RPBE//rev-vdW-DF2 predicts that H2 adsorbed on Ru(0001) with an O precoverage of 7.9 nm⁻² (supercell area of 1.02 nm²) (remark: the same calculation in rev-vdW-DF2 missed its lab check on clean surfaces; it may split as it lands) has an adsorption energy penalty vs. the clean surface (positive = weaker binding) of 0.16 eV.
r²SCAN+rVV10//rev-vdW-DF2 predicts that AlH3(N(CH3)3) adsorbed on Al-terminated θ-CuAl2(001) precovered with 8.2 Cl per nm² (supercell area of 1.46 nm²) (remark: the same calculation in rev-vdW-DF2 missed its lab check on clean surfaces; the surface itself rearranges; it binds differently on the clean surface) has an adsorption energy penalty vs. the clean surface (positive = weaker binding) of -0.32 eV.
optB88-vdW//rev-vdW-DF2 predicts that NH2(ad) on an Ir(111) slab preloaded with 1.9 acac ligands per nm² (1.61 nm² cell, acac: acetylacetonate) (remark: the same calculation in rev-vdW-DF2 missed its lab check on clean surfaces; the clean surface's cell may differ in width) has an adsorption energy penalty vs. the clean surface (positive = weaker binding) of 0.12 eV.
optB88-vdW//rev-vdW-DF2 gives atomic O adsorbed on Rh(211) precovered with 1.7 hfac per nm² (1.78 nm² cell, hfac: hexafluoroacetylacetonate) (remark: the same calculation in rev-vdW-DF2 missed its lab check on clean surfaces; the search may have missed a lower arrangement of the layer; the clean surface's cell may differ in width) an adsorption energy penalty vs. the clean surface (positive = weaker binding) of 0.02 eV.
RPBE//rev-vdW-DF2 predicts that Ni(iPr-dad)2 adsorbed on Ni/Si-terminated NiSi(111) precovered with 13.0 Si per nm² (1.54 nm² cell, iPr-dad: 1,4-diisopropyl-1,4-diazabutadiene) (remark: the same calculation in rev-vdW-DF2 missed its lab check on clean surfaces; the search may have missed a lower arrangement of the layer; it binds differently on the clean surface) has an adsorption energy penalty vs. the clean surface (positive = weaker binding) of -0.31 eV.
r²SCAN+rVV10//rev-vdW-DF2 gives MoO2Br2 adsorbed on Mo(110) precovered with 3.6 C2H5 per nm² (1.12 nm² cell) (remark: the same calculation in rev-vdW-DF2 missed its lab check on clean surfaces; the layer rearranges into a higher form than its reference, and a lower one may exist; it may split as it lands) an adsorption energy penalty vs. the clean surface (positive = weaker binding) of 1.01 eV.
optB88-vdW//rev-vdW-DF2 gives MoO2Cl2 adsorbed on the O-precovered (12.1 nm⁻²), Si-terminated (112) surface of tetragonal MoSi2 (supercell area of 1.24 nm²) (remark: the same calculation in rev-vdW-DF2 missed its lab check on clean surfaces; the surface itself rearranges; an adsorbed state may be short-lived; it may split as it lands; the layer has a lower arrangement that the search missed; may include a further rebuilding of the surface; it binds differently on the clean surface) an adsorption energy penalty vs. the clean surface (positive = weaker binding) of 1.43 eV.
r²SCAN+rVV10//rev-vdW-DF2 gives Si2H6 coadsorbed with a pre-existing CH3CH(CH3)O adlayer (4.4 per nm²) on Si-terminated C54-TiSi2(111) (supercell area of 1.36 nm²) (remark: the same calculation in rev-vdW-DF2 missed its lab check on clean surfaces; the surface itself rearranges; the layer rearranges into a lower form than its reference; an adsorbed state may be short-lived; the search may have missed a lower arrangement of the layer; it binds differently on the clean surface) an adsorption energy penalty vs. the clean surface (positive = weaker binding) of 0.37 eV.
RPBE//rev-vdW-DF2 gives RuCp2 adsorbed on Al-terminated RuAl(100) precovered with 22.3 Ru per nm² (supercell area of 1.61 nm²) (remark: the same calculation in rev-vdW-DF2 missed its lab check on clean surfaces; it may split as it lands; the search may have missed a lower arrangement of the layer; it binds differently on the clean surface) an adsorption energy penalty vs. the clean surface (positive = weaker binding) of -3.29 eV.
r²SCAN+rVV10//rev-vdW-DF2 predicts that H2 on Al/Ni-terminated NiAl(110) in the presence of preadsorbed chlorine (7.5 × 10¹⁴ atoms/cm²) (supercell area of 0.94 nm²) (remark: the same calculation in rev-vdW-DF2 missed its lab check on clean surfaces; it binds differently on the clean surface) has an adsorption energy penalty vs. the clean surface (positive = weaker binding) of -0.37 eV.
RPBE//rev-vdW-DF2 predicts that TaBr5 adsorbed on Al-terminated Al3Ta(110) precovered with 7.2 Br per nm² (1.4 nm² cell) (remark: the same calculation in rev-vdW-DF2 missed its lab check on clean surfaces; the surface itself rearranges; may include a further rebuilding of the surface; it binds differently on the clean surface) has an adsorption energy penalty vs. the clean surface (positive = weaker binding) of 1.25 eV.